DFT results

| compound | space group | functional | compression modulus [GPa] |
|---|---|---|---|
| La$_{2}$PdSn$_{6}$ | Amm2 | r2SCAN | 64 |